First-principles data

compound  symmetry  functional  formation energy from the elements [eV atom⁻¹]
Fe$_{8}$MoW  Cmmm  r2SCAN+rVV10  0.08
Ge$_{4}$MoW  Cmmm  r2SCAN  0.01